Formula, Space group, Theory, Remark, Result
DyCo12B6, R-3m, r²SCAN, -, Dy 5d electron count per atom (filled states) 2.0; normalized first moment of the occupied Dy 5d projected density of states about EF -3.03 eV; Co 3d electron count per atom (filled states) 7.8; normalized first moment of the occupied Co 3d projected density of states about EF -2.33 eV; B 2p electron count per atom (filled states) 2.7; normalized first moment of the occupied B 2p projected density of states about EF -4.44 eV
BaAu, Pm-3m, r²SCAN, -, formation energy per atom -0.76 eV per atom
Ba2CaCl6, "Immm, no. 71", r2SCAN+rVV10 shifted to the HSE06 gap, -, "refractive index along the a axis at 589 nm 1.73; refractive index nb at 589 nm 1.74; n (E ∥ c, λ = 589 nm) 1.74"
Ba6GaI5, "C2/m, no. 12", r2SCAN+rVV10, -, Ba 5p electron count per atom (filled states) 6.0; normalized first moment of the occupied Ba 5p projected density of states about EF -14.92 eV; Ga 4s electron count per atom (filled states) 1.6; normalized first moment of the occupied Ga 4s projected density of states about EF -5.16 eV; Ga 4p electron count per atom (filled states) 3.9; normalized first moment of the occupied Ga 4p projected density of states about EF -0.65 eV
AgIr5S8, "F-43m, no. 216", HSE06, -, maximum absolute site-projected moment within Ir spheres 0.96 Bohr magnetons
Pd6AuSb, "P-6m2, no. 187", r²SCAN, "metallic, and in good metals electrons carry most of the heat", ratio of bulk to shear moduli (K/G) 4.80; compressional wave velocity 4.17 km/s; shear wave velocity 1.68 km/s; Debye velocity 1.91 km/s; characteristic Debye temperature Θ 226 K; minimum lattice thermal conductivity κ_min 0.66 W m-1 K-1
Sc2TiGa9, "P4/mmm, no. 123", r²SCAN, -, reflectance at a wavelength of 450 nm 62 %; reflectance at a wavelength of 550 nm 66 %; reflectance at a wavelength of 633 nm 63 %; reflectance at a wavelength of 650 nm 62 %
AgSbF6, "Ia-3, no. 206", r²SCAN, -, single-crystal elastic constant C11 51.7 GPa; single-crystal elastic constant C12 27.7 GPa; single-crystal elastic constant C44 13.0 GPa
Y2RhCu3, "Fmmm, no. 69", r²SCAN, -, Cu–Cu nearest-neighbor distance 2.36 Å; Rh–Cu nearest-neighbor distance 2.47 Å; Y–Rh nearest-neighbor distance 2.93 Å; Y–Cu nearest-neighbor distance 3.01 Å
Bi2Te2Se, "P2_1/m, no. 11", r2SCAN+rVV10, -, Bi 6s electron count per atom (filled states) 2.0; DOS-weighted average of E − E_VBM over occupied Bi 6s states -10.69 eV; Bi 6p electron count per atom (filled states) 2.5; Te 5s electron count per atom (filled states) 1.9; DOS-weighted average of E − E_VBM over occupied Te 5s states -10.53 eV; Te 5p electron count per atom (filled states) 4.4
CsErP4O12, "P2_1/c, no. 14", r²SCAN, -, ΔE(VB1–VB2) 0.00 eV
YCdInS4, "Imma, no. 74", r²SCAN, -, r2SCAN band gap before spin-orbit correction 1.63 eV
CoSi4, "I4/mmm, no. 139", r²SCAN, -, average net Bader charge per Co atom -0.93 e; average net Bader charge per Si atom 0.23 e
CaLa2Ni4Ga2, "C2/m, no. 12", r²SCAN, -, single-crystal elastic constant C44 40.8 GPa; single-crystal elastic constant C55 23.0 GPa; single-crystal elastic constant C66 12.6 GPa; single-crystal elastic constant C15 -9.1 GPa; single-crystal elastic constant C25 1.5 GPa; single-crystal elastic constant C35 14.4 GPa
Nb3Mo, "P4/mmm, no. 123", r²SCAN, -, interband contribution to ε2 at 3 eV 19; interband contribution to ε2 at 5 eV 20
TiTeS, "P3m1, no. 156", r2SCAN+rVV10, -, real part of the dielectric function at 633 nm 5.9; imaginary permittivity ε″ at 633 nm 8.7